Task: estimate the PET-MAD-S 1.6 (machine-learned potential) result for WSi (P2$_{1}$3).
Answer: ΔH$_{f}$ -0.19 eV atom⁻¹